Simulation summary

With r2SCAN+rVV10, we obtain for RhV3S8 [C2] a magnetisation of 0.11 T and a spin polarisation at Fermi level of 100 %. Calculations on NiAuF6 [C2/c] with r2SCAN+U yield a magnetisation of 0.12 T. Calculations on Sc4Sb2N [I4/mmm] with r2SCAN yield a magnetisation of 0.10 T and a spin polarisation at Fermi level of -35 %. Calculations on RbNpCl2F6 [Immm] with r2SCAN+rVV10 yield a magnetisation of 0.097 T. With r2SCAN, we obtain for TiTaFe2 [P4/mmm] a magnetisation of 0.22 T and a spin polarisation at Fermi level of 60 %. With r2SCAN, we obtain for ScFe6Ga6 [Immm] a magnetisation of 0.84 T and a spin polarisation at Fermi level of 53 %. With r2SCAN+U+rVV10, we obtain for InCrBr4 [Cccm] a magnetisation of 0.26 T and a spin polarisation at Fermi level of -12 %. With r2SCAN, we obtain for Pd2RhO6 [P4_2/mnm] a magnetisation of 0.20 T and a spin polarisation at Fermi level of -44 %. Calculations on NiPt2Cu [R-3m] with r2SCAN yield a magnetisation of 0.28 T and a spin polarisation at Fermi level of -47 %. With r2SCAN, we obtain for EuCu4P3 [P4/mmm] a magnetisation of 0.65 T and a spin polarisation at Fermi level of 8 %. With r2SCAN+U, we obtain for Yb2NpO6 [P4_2/mnm] a magnetisation of 0.092 T. With r2SCAN+U, we obtain for TlHgPuBr6 [P-31c] a magnetisation of 0.17 T.